| formula | symmetry | system | theory | remark | result |
|---|---|---|---|---|---|
| LiPdAu | Imma, orthorhombic | 1 + 1 superlattice | PET-MAD-S 1.6 (machine-learned potential) | - | arithmetic mean of the Voigt and Reuss shear moduli 41.45 GPa; Young's modulus (Voigt–Reuss–Hill average) 108.3 GPa; max. Γ phonon freq. (computed cell) 279.8 cm-1; Poisson's ratio (Voigt–Reuss–Hill average) 0.306; longitudinal sound velocity vl (polycrystalline) 3.931 km/s; vt (polycrystal) 2.077 km/s |
| Cs2NiRhS4 | P2/c, monoclinic | 2 + 2 superlattice | GGA-PBEsol | - | E_form -0.66 eV per atom |
| Sr2RuNbO6 | Fm-3m, cubic | - | SevenNet-l3i5 (machine-learned potential) | - | mean atomic volume 13.1 Å3/atom |
| YLuBiO2 | Cmme, orthorhombic | 2 + 2 superlattice | r²SCAN | doubtful | R at 589 nm 5.854 %; real part of the complex refractive index at 589 nm 1.374; Im(ñ) at 589 nm 0.449 |
| Ti2Zn3Rh3 | R-3m, rhombohedral | 1 + 1 superlattice | GGA-PBEsol | - | mean atomic volume 13.8 Å3/atom |
| Ca2In2S5 | - | freestanding sheet, two layers, turned 180°, S over S | DFT-LDA | - | calculated smallest valence-to-conduction band gap at the same k-point 0.570 eV |
| MgZnSbN3 | Cm, monoclinic | 2 + 2 superlattice | PET-OMat-S (machine-learned potential) | - | E_form -0.16 eV per atom |
| Co10CuPd | P-6m2, hexagonal | 1 + 1 superlattice | GGA-PBEsol | - | density 9.682 g/cm^3; mean nearest-neighbour distance 2.425 Å; a-axis length 2.497 Å; unit-cell parameter c 24.12 Å; Cu–neighbour distance averaged over the 12 closest atoms 2.511 Å; Pd–neighbour distance averaged over the 12 closest atoms 2.567 Å |
| Pt6SnPb | Fm-3m | 1 + 1 superlattice | HSE | - | mean density of states in a window of roughly ±0.4 eV centred on EF 0.218 states/eV per atom |
| ordered ZnSe0.5S0.5 | P4/nmm, tetragonal | 2 + 2 superlattice | r²SCAN | - | density 5.715 g/cm^3; mean nearest-neighbour distance 2.510 Å; a-axis length 3.677 Å; unit-cell parameter c 10.39 Å; Se–neighbour distance averaged over the 6 closest atoms 2.637 Å; S–neighbour distance averaged over the 6 closest atoms 2.563 Å |
| AuIn | Pnma | - | r²SCAN | - | a-axis length 7.010 Å; lattice parameter b 3.870 Å; unit-cell parameter c 6.268 Å; density 12.18 g/cm^3; mean nearest-neighbour distance 2.814 Å; Au–neighbour distance averaged over the 8 closest atoms 2.878 Å |
| MnFeCo | Cmmm | 1 + 1 superlattice | SCAN | - | mean density of states in a window of roughly ±0.4 eV centred on EF 0.594 states/eV per atom; spin polarisation in the vicinity of the Fermi level 6.70 %; largest local spin magnetic moment μ_spin 2.888 μ_B |
| Ta2NiRh | P2/m | 4 + 4 superlattice | GGA-PBEsol | - | mean density of states in a window of roughly ±0.4 eV centred on EF 0.952 states/eV per atom |
| AlSbGa2Se4Te2 | R3m, rhombohedral | 1 + 1 superlattice | r²SCAN | - | calculated band gap 0.20 eV |
| AlTe | P63/mmc | - | HSE | - | mean density of states in a window of roughly ±0.4 eV centred on EF 0.289 states/eV per atom |
| ordered Zr0.5Ti0.5SeS | P21/m, monoclinic | 2 + 2 superlattice | DFT-LDA | - | mean atomic volume 20.6 Å3/atom |